Simulation summary

1. NaHS (P4/nmm, no. 129): DFT-LDA median energy of the optical transitions 6.776 eV
2. PbScIO6 (P312, no. 149): mBJ median energy of the optical transitions 8.840 eV
3. HfK2HF5 (Amm2, no. 38), under 4 GPa: MS1 median energy of the optical transitions 12.33 eV
4. ZnMgC (P42/mmc, no. 131): DFT-LDA median energy of the optical transitions 3.572 eV
5. HgPb3SSe3 (Pm, no. 6), fixed Cd3HgSSe3 cell: DFT (r2SCAN) median energy of the optical transitions 3.345 eV
6. γ-Ge3N4, under biaxial strain of -0.8% in the (110) plane: DFT (r2SCAN) median energy of the optical transitions 8.546 eV, energy relative to the unstrained cell 2.662 meV/atom, mean in-plane stress, positive in tension -4.862 GPa
7. CdPb3Se4 (Amm2, no. 38), under 4 GPa: TASK median energy of the optical transitions 3.885 eV
8. SeO2 (Pmc21, no. 26), under biaxial strain of -1% in the (010) plane: HSE06+BSE median energy of the optical transitions 7.275 eV
9. TaBiBa2O6 (R-3, no. 148): LAK median energy of the optical transitions 7.418 eV
10. In3PAsSb (Pm, no. 6), ε_[100] = -2.4%, uniaxial: DFT (r2SCAN) median energy of the optical transitions 3.579 eV, energy relative to the unstrained cell 3.796 meV/atom, uniaxial stress, positive in tension -1.649 GPa
11. SnTl2SeTe (P21/m, no. 11), fixed K2SnSeTe cell: mTASK median energy of the optical transitions 4.126 eV
12. ZnHgMg2S4 (Cm, no. 8): WC median energy of the optical transitions 5.725 eV
13. In4S2Se3Te (Pm, no. 6): r2SCAN+D3(BJ) median energy of the optical transitions 4.423 eV
14. HfAc2N2S2 (I4/mmm, no. 139): mBEEF median energy of the optical transitions 6.439 eV
15. BiF3 (Cmcm, no. 63): TASK median energy of the optical transitions 9.912 eV
16. Cu2B2S3Se (Pc, no. 7), ε_[100] = -3%, uniaxial: DFT (PBEsol) median energy of the optical transitions 4.966 eV, energy relative to the unstrained cell 6.872 meV/atom, uniaxial stress, positive in tension -4.811 GPa